rev-vdW-DF2 gives the band of the Ge-Si stretch of SiH2 bonded to C and Ge (one mode per cell) at the reacting site after the step SiH3CH3(g) → SiH2CH3* + H* (at neighbouring atoms of two dimers in one row (bare Si and bare Ge)) on clean Si(001)-2×1 (2.4 nm² cell) (remark: not checked against measurements; the product may have lower forms) a per-cell infrared absorption intensity for light polarized normal to the surface of 0.2 km/mol.
PBEsol gives the band of the twist of CH2 bonded to C and Si (mixed with the rock of CH3 bonded to C; the lower in wavenumber of 2 such; one mode per cell) at the reacting site after the step O-H* + Si(nPr)Cl3 → O-Si(nPr)Cl2* + HCl on SiO₂ (amorphous, surface OH: 4.1 nm⁻²) (1.5 nm² cell) (remark: not checked against measurements; one small patch, and a learned potential made the glass; the product may have lower forms) a per-cell infrared absorption intensity for light polarized normal to the surface of 6.5 km/mol.